DD-PBE0 on HSE06 geometries gives N on the As site neighboring a Ga antisite on the As site in zinc-blende GaAs (charge +1, spin 1/2, about C1 symmetry, nucleus: As with 4 Ga at 2.44 to 2.54 Å, 3.83 Å from the atom with the most spin) a quadrupole coupling constant e²qQ/h of ⁷⁵As of 24.9 MHz and a site spin magnetisation (Voronoi-cell integration) of 0.053 electrons.